DFT results

- tetragonal iron trigallide in P4₂/mnm, ε_biax = +2.4% in the (001) plane, all other strains zero: LDA m_e* 1.13 m₀
- hexagonal W₂SeTe₃ in P6̄m2, ordered P3m1 structure with 0% unlike-atom pairs: GLLB-SC m_e* 0.44 m₀